Calculated properties

According to r²SCAN, NbVF6 [Fm-3m] has a bulk modulus K of 88 GPa. According to r²SCAN, V2RhB2 [Cmmm] has a bulk modulus K of 273 GPa.